Simulation summary

Zn3Al2Te6 (space group C2), (101) surface; r²SCAN+rVV10; ionization potential (IP): 5.0 eV
(110)-oriented Ga2SiO5 surface (space group Pnnm); DFT (r2SCAN); γ_surf: 0.7 J/m2
Cu2SiSe2S (space group Cmc2_1); B3LYP, of the electrons alone, at long wavelengths; birefringence δ: 0.118; index of refraction (n): 2.684
Lu2PbTe4 (space group P2/m); r²SCAN+rVV10; average volume per atom: 34 Å3/atom
SrGe6N8 (space group Imm2); DFT (r2SCAN); formation energy from the elements: -0.3 eV atom⁻¹
SnHfO4 (space group P2/c); HSE06+D3; calculated VBM–CBM gap: 5.4 eV
GaNi3Ti4 (space group R-3m); DFT (r2SCAN); mass per unit volume: 6.49 g/cm3; energy above the convex hull of competing phases: 71 meV per atom; crystal binding energy relative to isolated atoms: 4.81 eV atom⁻¹; Fermi-level density of states: 1.08 per eV per atom
AlInO2 (space group Ima2); r²SCAN+rVV10; formation energy from the elements: -2.3 eV atom⁻¹
Ga2Ce5Ge (space group I4/mcm); DFT (r2SCAN); average volume per atom: 27 Å3/atom
Gd4CaO7 (space group P-1); Boltzmann equation in r²SCAN; proportion of κL due to wave-like phonon tunnelling at 300 K (Boltzmann equation, r2SCAN): 20.95 %; mode-averaged phonon linewidth normalized by frequency at 300 K with the r2SCAN meta-GGA: 2.7 %
SrPd3Bi2 (space group C2/m); Meep, on r²SCAN+rVV10; extinction ratio of the wire grid at 365 nm: 23.8 dB; wire-grid polarizer transmittance at 365 nm: 65 %
NiYC (space group P4_2/mmc); DFT (r2SCAN); B0: 144 GPa
(331)-oriented Ir2HfMg surface (space group Fm-3m); DFT (r2SCAN); γ_surf: 2.5 J/m2
Bi2OSe2 (space group P4/nmm); PBEsol, with the gap widened to HSE06's; ion-clamped dielectric constant (Eg increased to the HSE06 value): 16.5; ε_static (Eg widened to the HSE06 value): 89.0
Y2SbTe (space group P4/mmm); DFT (r2SCAN); formation energy from the elements: -1.5 eV atom⁻¹
Tm3Os (space group Pnma); DFT (r2SCAN); rigidity modulus: 35 GPa; Young's modulus E: 92 GPa
GaZnAgS3 (space group I-42d); hybrid DFT (HSE06); calculated VBM–CBM gap: 2.3 eV
Ga2SbP (space group I-42d); DFT (r2SCAN); formation energy from the elements: -0.3 eV atom⁻¹
Sc2LiO3 (space group Cmmm); DFT (r2SCAN); rigidity modulus: 119 GPa; Young's modulus E: 292 GPa
HfZrMo2 (space group Fm-3m); DFT (r2SCAN); Fermi velocity (RMS average): 5.03 10⁵ m/s; Drude plasma frequency for E ∥ a: 7.90 eV; b-axis plasma energy ħω_p: 7.90 eV; Drude plasma frequency for E ∥ c: 7.90 eV
Mg2BiO4 (space group Fd-3m); hybrid DFT (HSE06); calculated VBM–CBM gap: 0.7 eV
hexagonal La2O3 (space group P-3m1); r²SCAN+rVV10; net magnetization: 0.0 Bohr magnetons per atom
Cu2Nb4O11 (space group Cc); DFT (r2SCAN); mass per unit volume: 5.31 g/cm3; energy above the convex hull of competing phases: 41 meV per atom; crystal binding energy relative to isolated atoms: 6.24 eV atom⁻¹
Sc2SiSe (space group R-3m); DFT (r2SCAN); rigidity modulus: 49 GPa; Young's modulus E: 121 GPa
In2CuLiSe4 (space group I-4); r²SCAN+rVV10; average volume per atom: 25 Å3/atom
Lu2CdSe4 (space group Fd-3m); r²SCAN+rVV10; mass per unit volume: 6.80 g/cm3; energy above the convex hull of competing phases: -5 meV per atom; crystal binding energy relative to isolated atoms: 4.75 eV atom⁻¹; vs expt.: density = 6.7 g/cm³ (spinel)
(112)-oriented Sn2Te3 surface (space group P4/nmm); r²SCAN+rVV10; γ_surf: 0.4 J/m2
TlAs3O8 (space group P-3); hybrid DFT (HSE06); formation energy from the elements: -1.1 eV atom⁻¹
ZrCuSiAs-type ZnLaAsO (space group P4/nmm); Boltzmann equation in r²SCAN; proportion of κL due to wave-like phonon tunnelling at 300 K (Boltzmann equation, r2SCAN): 2.51 %; max/min LTC anisotropy at 300 K (DFT-r2SCAN + BTE): 2.45; lattice contribution to the thermal conductivity along the least conducting axis at 300 K, calculated by solving the BTE with the r²SCAN functional: 3.12 W/m·K; mode-averaged phonon linewidth normalized by frequency at 300 K with the r2SCAN meta-GGA: 2.0 %; Tr(κL)/3 at 300 K from DFT (r2SCAN) and the Boltzmann transport equation: 6.12 W/m·K
SnPd5Se2 (space group I4/mmm); r²SCAN+rVV10; rigidity modulus: 36 GPa; Young's modulus E: 90 GPa
Na2Pt4Sb3 (space group Cmce); DFT (r2SCAN); net magnetization: 0.0 Bohr magnetons per atom
perovskite YTiO3 (space group Pnma), (001) surface; DFT (r2SCAN); γ_surf: 1.4 J/m2